Simulation summary

| crystal | symmetry | functional | ρ_calc [g/cm^3] | mean nearest-neighbour distance [Å] | a-axis length [Å] | unit-cell edge length b [Å] | lattice constant c [Å] | average distance d_avg from O to the 4 nearest atoms [Å] |
|---|---|---|---|---|---|---|---|---|
| Y4S5O | P2_12_12, no. 18 | DFT (PBEsol) | 4.079 | 2.477 | 6.758 | 9.910 | 6.467 | 2.326 |